DFT results

Crystal; Symmetry; Functional; Plasma frequency ωp [eV]; r.m.s. Fermi speed [×10⁵ m/s]; ρ0 × λ [×10⁻¹⁶ Ω m²]; ħω_p,min [eV]; ħω_p (max) [eV]; ρ × λ (best axis) [×10⁻¹⁶ Ω m²]
LaSc2S4; Cmcm; DFT-r2SCAN; 2.30; 3.61; 37.2; 1.53; 3.33; 20.2
SmRe2; P63/mmc; DFT-r2SCAN; 3.69; 3.54; 15.0; 3.64; 3.80; 13.7